Within TPSS, Cs2InBr3Cl2 in Cm (remark: doubtful: it includes the strain energy of another functional's geometry) is found to have an energy of mixing ΔE_mix (reference states: Cs2InCl5 and Cs2InBr5, both in space group I4mm) of 1.812 meV/atom.